DFT results

compound & system & functional & remark & harmonic normal-mode frequency [cm⁻¹] \\
\hline
α-cristobalite SiO$_2$(101) slab bearing 4.9 single silanols (≡Si-OH) per square nanometer of surface & band of the O-H stretch of weakly hydrogen-bonded OH bonded to Si (the lower in wavenumber of 2 such; one mode per cell) at the reacting site before the step O-H* + Hf(MeCp)2Me(OMe) → O-Hf(MeCp)Me(OMe)* + MeCpH, lateral cell size 1.6 nm² & PBEsol & such values missed their lab check in r2SCAN+rVV10 & 3493 \\